{"compound": "NaLaBaS3", "space_group": "Cmcm, No. 63", "method": "BLYP", "hole mass (harmonic mean over directions) [m_e]": 1.151}
{"compound": "SnIn4O8", "space_group": "C2/m, No. 12", "method": "vdW-DF-C09", "remark": "doubtful", "hole mass (harmonic mean over directions) [m_e]": 4.000}
{"compound": "Zn2LiNaCs2O4", "space_group": "Cm, No. 8", "method": "AM05", "remark": "doubtful", "hole mass (harmonic mean over directions) [m_e]": 1.557}
{"compound": "Na2Sr2AsPO8", "space_group": "Amm2, No. 38", "method": "DFT (r2SCAN)", "hole mass (harmonic mean over directions) [m_e]": 3.166}
{"compound": "SrCaZn2Cl8", "space_group": "I-4", "method": "optB88-vdW", "hole mass (harmonic mean over directions) [m_e]": 1.684, "shear modulus (Hill average) [GPa]": 15.24, "Young's modulus (Hill average) [GPa]": 40.61, "highest zone-centre vibration of the computed cell [cm⁻¹]": 287.4, "Poisson's ratio (Hill average)": 0.332, "longitudinal speed of sound in a polycrystal [km/s]": 4.453}
{"compound": "Zn3MgSTe3", "space_group": "Pmm2, No. 25", "method": "GLLB-SC", "remark": "doubtful", "hole mass (harmonic mean over directions) [m_e]": 0.570}
{"compound": "AgNaS", "space_group": "P4/nmm, No. 129", "method": "DFT-PBEsol", "remark": "doubtful: the gap is so narrow that the bands may be inverted", "hole mass (harmonic mean over directions) [m_e]": 0.185}
{"compound": "V2InAlO8", "space_group": "C2/m, No. 12", "method": "DFT (LDA)", "remark": "doubtful", "hole mass (harmonic mean over directions) [m_e]": 1.929}